Calculated properties

With RPBE on r2SCAN geometries, we obtain for Mn impurity in tetragonal Al2Cu [I4/mcm, no. 140] (chemical potentials bounded by the elemental phases or spontaneous vacancy formation, competing compounds not considered) (remark: the same calculation in r2SCAN missed its lab check; this route is in doubt) an equilibrium activation energy of diffusion by Al vacancies, from its most stable site (Cu-rich) of 1.62 eV and an equilibrium activation energy of diffusion by Al vacancies, from its most stable site (Al-rich) of 2.46 eV.

Calculations on Na impurity in tetragonal Al3Ti [I4/mmm, no. 139] (chemical potentials bounded by the elemental phases or spontaneous vacancy formation, competing compounds not considered) with RPBE on r2SCAN geometries (remark: the same calculation in r2SCAN missed its lab check; this route is in doubt) yield an equilibrium activation energy of diffusion by Al vacancies, from its most stable site (Ti-rich) of 2.71 eV and an equilibrium activation energy of diffusion by Al vacancies, from its most stable site (Al-rich) of 4.49 eV.

With RPBE on r2SCAN geometries, we obtain for Mo impurity in cubic Al3Sc [Pm-3m, no. 221] (chemical potentials bounded by the elemental phases or spontaneous vacancy formation, competing compounds not considered) (remark: the same calculation in r2SCAN missed its lab check) an equilibrium activation energy of diffusion by Al vacancies, from its most stable site (Al-rich) of 4.10 eV and an equilibrium activation energy of diffusion by Al vacancies, from its most stable site (Sc-rich) of 2.56 eV.

Calculations on dissolved Ni in RuAl [Pm-3m] (rich limits set by the pure elements or spontaneous vacancies, ignoring other compounds) with optB86b-vdW on r2SCAN geometries (remark: the same calculation in r2SCAN missed its lab check; this route is in doubt) yield an equilibrium activation energy of diffusion by Al vacancies, from its most stable site (Ru-rich) of 6.27 eV and an equilibrium activation energy of diffusion by Al vacancies, from its most stable site (Al-rich) of 10.04 eV.